Calculated properties

Formula & Case & Method & Remark & Shortest bond length Ti-Si [Å] & Longest bond length Ti-Si [Å] & Bond length Ti-N (to the adsorbate) [Å] \\
\hline
clean C54-TiSi$_{2}$(001) & surface Ti atom (bonded to 6 Si, and to N of the adsorbate; 0.1 Å below the adsorbate-free surface's top heavy atom) beside intact adsorbed N2, θ = 0.64 nm⁻² & r2SCAN+rVV10 & the thin slab distorts; the surface is metastable, as it has a lower form; a bond of the surface opens & 2.50 & 2.97 & 2.04 \\